Computed values

| Compound | Symmetry | Case | Functional | Electronic DOS in a window of about ±0.2 eV centered on the Fermi energy [states/eV per atom] |
|---|---|---|---|---|
| BaHgGa$_2$Al | I-4m2, tetragonal | in the BaZnGa$_2$Al lattice | optPBE-vdW | 0.308 |